DFT (r2SCAN) gives wollastonite (CaSiO3) [P-1, #2] a heat of formation of -3.28 eV per atom. Measurements on it find a formation enthalpy of -1635.7 kJ/mol (β, 298 K).